At the transition-state theory on rev-vdW-DF2//r2SCAN+rVV10 (no better than guessing on published processes) level, the initial uptake of MoCl5 after the inhibitor trimethoxy(phenyl)silane (100 Pa; a layer with a one-molecule gap in each cell wherever it stays) on bare W(110) vs. amorphous Si3N4, NH2 and NH densities 4.3 and 4.3 nm⁻² (precursor at 10 Pa) (remark: this method missed its lab check on sticking probabilities; first steps on ideal surfaces, not a film's selectivity; one patch of a glass that a learned potential made; the slab has a lower form; this approach missed its lab check on selectivity; uptake on Si3N4 may be too high; uptake on W(110) may be too high) shows an orders of magnitude by which uptake on W(110) is faster than on Si3N4 at 250 °C of 0.0 and an orders of magnitude by which uptake on W(110) is faster than on Si3N4 at 400 °C of 0.5.